Task: estimate the r2SCAN meta-GGA result for the divacancy (Va_Si–Va_Si) in diamond cubic Si (M_tot = 1 μ_B at q = +1, M_tot = 0 μ_B at q = 0) (remark: may be a broken-symmetry spin state; such energies were too low in their lab check).
Answer: E_em for electron capture at q = +1 (vertical, if radiative) 0.68 eV and vertical excitation energy from the VBM to the defect level, initial charge state +1 0.10 eV

Q: What does r2SCAN meta-GGA give for a gold-for-silicon substitution (Au_Si) in alpha-quartz SiO2 (P3221, no. 154) (M_tot = 2 μ_B at q = +1, M_tot = 1 μ_B at q = 0) (remark: such energies were too low in their lab check)?
A: The E_em for electron capture at q = +1 (vertical, if radiative) is 5.53 eV and the vertical excitation energy from the VBM to the defect level, initial charge state +1 is 1.07 eV.

Q: What does HISS give for molybdenum at an interstitial site (Mo_i) in hexagonal GaN (total magnetization (μB): 0 for q = +4, 1 for q = +3, metastable minimum for q = +3) (remark: a lower electronic state was found; an unsure charge correction; such values missed their lab check)?
A: The E_em for electron capture at q = +4 (vertical, if radiative) is 1.65 eV and the vertical excitation energy from the VBM to the defect level, initial charge state +4 is 2.41 eV.

Task: estimate the HSE06 hybrid DFT result for a manganese-for-hafnium substitution (Mn_Hf) in HfZrO4 (Pc, no. 7) (M_tot = 4 μ_B at q = -1, M_tot = 5 μ_B at q = -2) (remark: the host also self-traps holes; such energies were too low in their lab check).
Answer: vertical PL energy, valence band hole captured by the defect at q = -2 1.32 eV and vertical excitation energy from the VBM to the defect level, initial charge state -1 4.25 eV

Task: estimate the HISS result for platinum at an interstitial site (Pt_i) in β-Si3N4 (M_tot = 1 μ_B at q = +1, M_tot = 0 μ_B at q = 0) (remark: such values missed their lab check).
Answer: E_em for electron capture at q = +1 (vertical, if radiative) 2.65 eV, vertical absorption energy for exciting an electron from the defect at charge 0 to the conduction band 5.22 eV, vertical PL energy, valence band hole captured by the defect at q = 0 1.40 eV and vertical excitation energy from the VBM to the defect level, initial charge state +1 3.98 eV

Q: What does r2SCAN meta-GGA give for As on O's site in monoclinic HfO2 (P21/c) (on the O site with 3 Hf neighbours at a mean 2.08 Å, net spin 1 μB at charge +2 and 0 μB at charge +1, in a metastable form at charge +1) (remark: it has rearranged away from the named sites; one charge is never the lowest (negative U); such energies were too low in their lab check)?
A: The E_em for electron capture at q = +2 (vertical, if radiative) is 1.68 eV and the vertical absorption energy for exciting an electron from the defect at charge +1 to the conduction band is 3.43 eV.

Q: What does HISS give for interstitial oxygen (O_i) in corundum (Al2O3) (M_tot = 1 μ_B at q = -1, M_tot = 0 μ_B at q = -2) (remark: one charge is never the lowest (negative U); such values missed their lab check)?
A: The E_em for electron capture at q = -1 (vertical, if radiative) is 1.92 eV, the vertical absorption energy for exciting an electron from the defect at charge -2 to the conduction band is 8.13 eV, the vertical PL energy, valence band hole captured by the defect at q = -2 is 1.31 eV and the vertical excitation energy from the VBM to the defect level, initial charge state -1 is 7.53 eV.

Q: What does r2SCAN meta-GGA give for a beryllium-for-carbon substitution (Be_C) in 4H-SiC (at the k site of C, total magnetic moment 1 μ_B for q = +3 and 0 μ_B for q = +2) (remark: it has rearranged away from the named sites; a lower electronic state was found; such energies were too low in their lab check)?
A: The E_em for electron capture at q = +3 (vertical, if radiative) is 1.50 eV and the vertical excitation energy from the VBM to the defect level, initial charge state +3 is 1.11 eV.

Q: What does HISS give for Ru on Zr's site in monoclinic ZrO2 (P21/c) (net spin 3 μB at charge +1 and 2 μB at charge 0) (remark: the host also self-traps holes; such values missed their lab check)?
A: The vertical PL energy, valence band hole captured by the defect at q = 0 is 1.24 eV and the vertical excitation energy from the VBM to the defect level, initial charge state +1 is 3.08 eV.

Q: What does DD-r²SCAN give for the nitrogen-vacancy pair (N_O–Va_O) in InGaZnO4 (P2/m, no. 10) (ordered-cation model, O site with local environment Ga×2, Zn×2, mean 1.99 Å, and O site with local environment Ga×2, Zn×2, mean 1.99 Å, N↑ − N↓ equivalent to 1 μB at q = +2 and 0 μB at q = +1, q = +2 not in its lowest-energy configuration but a metastable one) (remark: the pair isn't bound at some charges; such values missed their lab check)?
A: The E_em for electron capture at q = +2 (vertical, if radiative) is 1.69 eV, the vertical absorption energy for exciting an electron from the defect at charge +1 to the conduction band is 3.82 eV, the vertical PL energy, valence band hole captured by the defect at q = +1 is 0.26 eV and the vertical excitation energy from the VBM to the defect level, initial charge state +2 is 2.39 eV.

Task: estimate the r2SCAN meta-GGA result for interstitial N in β-Ga2O3 (C2/m) (net spin 1 μB at charge 0 and 0 μB at charge -1, in a metastable form at charge 0) (remark: the host also self-traps holes; such energies were too low in their lab check).
Answer: vertical PL energy, valence band hole captured by the defect at q = -1 0.57 eV